{"formula": "otherwise hydrogen-covered silicon (110) face", "case": "gain peak (mostly the Si-H stretch of SiH bonded to three Si) in the infrared difference spectrum (after less before, reacting groups only, field normal to the surface, 20 cm-1 line width) of the step GeH4(g) → GeH3* + H* (at two bonded surface atoms (bare Si and bare Si)), cell area 1.3 nm²", "xc": "r2SCAN+rVV10", "remark": "the product may have lower forms", "ν̃_harm [cm-1]": 2143}
{"formula": "α-cristobalite SiO2(101) surface with 4.9 single silanol groups per nm²", "case": "band of the antisymmetric Hf-O stretch of O bonded to two Hf (mixed with the motion of the slab's own bonds; one mode per cell) at the reacting site after the step Hf-O-H* + HfCl4 → Hf-O-HfCl3* + HCl (earlier: HfCl4 binds at O-H and loses Cl as HCl, then H2O replaces the grafted group's Cl with OH, releasing HCl (three times)), cell area 1.6 nm²", "xc": "rev-vdW-DF2", "remark": "such values missed their lab check in r2SCAN+rVV10; the product may have lower forms; less sure, as it couples to atoms that were held", "ν̃_harm [cm-1]": 673}